DFT results

Formula  Space group  System  Method  Remark  Result
ordered Hf0.375Zr0.5Ti0.125N  P3m1  -  HISS  -  average DOS within approximately ±0.4 eV of the Fermi level 0.198 states/eV per atom
Co3N  P6_322  selenium dopant on a nitrogen site, 1 in 6  HISS  doubtful: the cell isn't fully relaxed  average DOS within approximately ±0.4 eV of the Fermi level 0.040 states/eV per atom; spin polarisation near the Fermi level -44.11 %; total magnetic moment per cell 35 μB; max. atomic spin moment ms 2.339 μB